First-principles data

CuAsS2 (Pnma) by hybrid DFT (HSE06) -> theoretical E_gap 1.06 eV
Hf2InC MAX phase (P63/mmc) by DFT (LDA) -> mean atomic volume 16.8 Å3/atom
Mg4TaNbN6 (Cm), at 5 GPa by DFT (r2SCAN) -> distance from Nb to its farthest first-shell neighbor 2.156 angstrom, ΔV/V -9.813 %
D022-Mn3Ga by DFT-PBEsol (remark: without LO-TO splitting) -> highest phonon wavenumber at q = 0 (without LO–TO splitting) 277 cm-1